DFT results

Crystal, Space group, Functional, Result
Zr2CN, P4/mmm, DFT (PBEsol), electronic DOS in a window of about ±0.4 eV centered on the Fermi energy 0.255 states/eV per atom; G_Hill 180.4 GPa; Young's modulus (Voigt–Reuss–Hill average) 437.7 GPa; mixing energy relative to ZrN and ZrC in the Fm-3m structure -44.72 meV/atom
PtWTa2Si4, Pm, AM05, electronic DOS in a window of about ±0.4 eV centered on the Fermi energy 0.553 states/eV per atom